Calculated properties

| crystal | symmetry | system | method | remark | result |
|---|---|---|---|---|---|
| gallium nitride (GaN) | No. 186 | Ti on Ga's site at the perfect basal screw dislocation, Burgers vector 1/3⟨11-20⟩, line along ⟨11-20⟩, core structure: shuffle set, in the middle of a six-membered ring, one defect per 12.7 Å of line | r2SCAN | this method missed its lab check in Si | dislocation binding energy for a Fermi level 0.16 eV above the valence band maximum, positive if attractive 0.57 eV; dislocation binding energy for a Fermi level 2.15 eV above the valence band maximum, positive if attractive 0.57 eV |
| HfF4(-111) | - | reaction Hf* + 4 F* + C2H6(g) → Hf vacancy + HfF3(C2H5)(g) + HF(g) at a top Hf atom (originally bonded to 6 F), 1.78 nm² cell | ωB97M-V//r2SCAN+rVV10 | r2SCAN+rVV10 missed its lab check on which materials etch | ΔE_rxn per atom removed (overall reaction) 5.25 eV |
| luzonite-type Ga3AlAs4 | - | Cu_{i}, alloy with ordered site occupancies | r2SCAN | the guest may have taken a host atom's site | QTAIM charge of the Cu atom with the defect in the -1 charge state 0.16 e |
| reaction Ti(N(CH3)2)Cl* → TiCl* + N(CH3)2* on Si/Ti-terminated C54-TiSi2(131) (axes a < b < c) | - | - | RPBE//rev-vdW-DF2 | this method puts whole depositions too far uphill | reaction energy with each species adsorbed separately 0.94 eV |
| initially bare GaAs(110), after adsorbing 0.7 O per nm² | - | removal of one surface atom as GaO(g), 1.35 nm² cell | HSE06//r2SCAN+rVV10 | not checked against measurements; a rebuilt layer, which a real surface needn't reach; an upper bound | E_removal (easiest site found, any ligands from the surface) 6.24 eV |
| the gas-phase protolysis YCl3 + N2H4 → Y(NH2NH)Cl2 + HCl | - | - | PW6B95-D3(BJ)//ωB97X-D3(BJ) | the same calculation in ωB97M-V missed its lab check on transition metals' reaction enthalpies | enthalpy of reaction at 298 K 46.8 kJ/mol |
| adsorbed N2O on rutile SnO2(110) after fluorination to 4.7 terminal plus 4.7 bridging F per nm² | - | 0.78 intact molecules per nm² | r2SCAN+rVV10 | not checked against measurements; depends on the slab's thickness | E_ads (negative for stable adsorption) -0.30 eV |
| the transition state of the gas-phase oxidative addition Ir(EtCp)(CO) + CH3CH2I → Ir(C2H5)(EtCp)I(CO) | - | singlet path | ωB97X-D3(BJ) | - | imaginary frequency magnitude 471 cm-1; Σq_Hirshfeld (atoms of reactant 1) -0.11 e |